| Formula | System | Theory | Remark | max. Si-H bond length (adsorbate) [angstrom] | Adsorbate Si–Si bond length [angstrom] |
|---|---|---|---|---|---|
| Si2H6 adsorbed on Ni/Si-terminated NiSi(111) precovered with 1.3 iPr-amd per nm² | 1.54 nm² cell, iPr-amd: N,N'-diisopropylacetamidinate | rev-vdW-DF2 | an adsorbed state may be short-lived | 1.50 | 2.35 |
| Si₂H₆ on the (110) surface of molybdenum precovered with 5.3 iodine atoms per nm² | 1.12 nm² cell | rev-vdW-DF2 | an adsorbed state may be short-lived; only a state on top of the layer, and a chemisorbed one may have been missed; it may split as it lands | 1.50 | 2.35 |